hexagonal PbCd2Ni6Te3O18 (P63/m) | r2SCAN+U | lead electric field gradient (Vzz) 22.0 ×10²¹ V/m² | quadrupole asymmetry parameter for lead 0.00 | cadmium electric field gradient (Vzz) -7.68 ×10²¹ V/m² | quadrupole asymmetry parameter for cadmium 0.00 | nickel electric field gradient (Vzz) -2.27 ×10²¹ V/m² | quadrupole asymmetry parameter for nickel 0.33
Y3AlSi2 (Pnma) | DFT (r2SCAN) | aluminum electric field gradient (Vzz) -0.92 ×10²¹ V/m² | quadrupole asymmetry parameter for aluminum 0.52 | magnitude of CQ(Al) 3.27 MHz | highest pure quadrupole resonance frequency of aluminum 0.936 MHz